DFT-r2SCAN predicts that the (100) surface of TaFeP (space group Pnma) (ending in Ta over Ta) has a work function of 4.18 eV.

DFT-r2SCAN gives a (0 0 1)-oriented surface of tetragonal Sr2MgZn4Sn3 (space group P-4m2) (terminated by half a plane of Sr over Zn) a work function of 2.42 eV.